First-principles data

Compound & Space group & System & Method & Remark & Result \\
\hline
Ni3Au3Sn2 & R-3m & Zn substituting for Au (8-fold site), 16.7% Zn & r2SCAN+rVV10+SOC & - & electronic DOS in a window of about ±0.4 eV centered on the Fermi energy 0.443 states/eV per atom \\
Hf1 N3 Zr2 & P$\bar{3}$m1 & Ta$_{\mathrm{Zr}}$ center, 1 in every 8 substituted & DFT (r2SCAN) & - & electronic DOS in a window of about ±0.4 eV centered on the Fermi energy 0.334 states/eV per atom \\
rock-salt NbC & Fm$\bar{3}$m & Si$_{\mathrm{C}}$ center, dopant: Si, 12.5% & DFT (PBEsol) & - & electronic DOS in a window of about ±0.4 eV centered on the Fermi energy 0.332 states/eV per atom \\
CsTiF3 & Pm-3m & - & vdW-DF-cx & doubtful & electronic DOS in a window of about ±0.4 eV centered on the Fermi energy 0.543 states/eV per atom; spin polarisation near the Fermi level 99.99 % \\
Hf3Mo2WN6 & P3 & - & DFT (PBEsol) & - & electronic DOS in a window of about ±0.4 eV centered on the Fermi energy 0.170 states/eV per atom; ΔH$_{mix}$ relative to HfWN$_2$ (P$\bar{6}$) and HfMoN$_2$ (P$\bar{6}$) -7.893 meV per atom \\
Pd3B & Pnma & - & DFT (LDA) & - & electronic DOS in a window of about ±0.4 eV centered on the Fermi energy 0.398 states/eV per atom \\
1T-TiSe$_2$ & - & - & vdW-DF-cx & - & electronic DOS in a window of about ±0.4 eV centered on the Fermi energy 0.305 states/eV per atom \\
Si5C4Ge & Cm & - & DFT (PBEsol) & - & electronic DOS in a window of about ±0.4 eV centered on the Fermi energy 0.098 states/eV per atom \\